According to r2SCAN, NaAg(CN)2 (P63/mmc, hexagonal) has a calculated density of 2.94 g/cm^3, a decomposition energy (negative if stable) of 230 meV/atom and a cohesive energy per atom of 4.81 eV atom⁻¹.

According to r2SCAN+rVV10, NaMnF4 (P21/c, monoclinic) has a calculated density of 3.39 g/cm^3, a decomposition energy (negative if stable) of -25 meV/atom and a cohesive energy per atom of 4.34 eV atom⁻¹.

According to PBEsol, K2LiCoH6 (Fm-3m, cubic) has a calculated density of 2.28 g/cm^3.

According to r2SCAN+rVV10, ReS2Br8 (C2/m) has a calculated density of 4.72 g/cm^3, a decomposition energy (negative if stable) of 93 meV/atom and a cohesive energy per atom of 2.50 eV atom⁻¹.

At the PBEsol level, Zr3O (P6322, hexagonal) shows a calculated density of 6.91 g/cm^3 and a total DOS at the Fermi energy of 0.77 per eV per atom.

According to r2SCAN+U, Fe2O3 (P3121, trigonal) has a calculated density of 3.65 g/cm^3 and a decomposition energy (negative if stable) of 162 meV/atom. Experimentally, Fe2O3 (α (hematite), R-3c) has a density of 5.26 g/cm³.

At the r2SCAN level, MgPtAl2 (Cmcm) shows a calculated density of 6.61 g/cm^3, a decomposition energy (negative if stable) of -8 meV/atom, a cohesive energy per atom of 4.41 eV atom⁻¹ and a total DOS at the Fermi energy of 0.32 per eV per atom.

At the PBE level, BaSmCuSe3 (Cmcm) shows a calculated density of 6.03 g/cm^3 and a decomposition energy (negative if stable) of -59 meV/atom.

At the r2SCAN+rVV10 level, Ho2SeS2 (C2, monoclinic) shows a calculated density of 6.11 g/cm^3 and a decomposition energy (negative if stable) of 34 meV/atom.

At the r2SCAN+rVV10 level, AgIn2AsSe2 (I-4m2, tetragonal) shows a calculated density of 5.68 g/cm^3, a decomposition energy (negative if stable) of 11 meV/atom and a cohesive energy per atom of 3.26 eV atom⁻¹.

According to r2SCAN, Ba3AlSiH5 (R3m, rhombohedral) has a calculated density of 3.74 g/cm^3, a decomposition energy (negative if stable) of 32 meV/atom and a cohesive energy per atom of 3.17 eV atom⁻¹.

At the PBE level, Na3Mg2SbO6 (C2/m, monoclinic) shows a calculated density of 4.05 g/cm^3, a decomposition energy (negative if stable) of -31 meV/atom and a cohesive energy per atom of 4.31 eV atom⁻¹.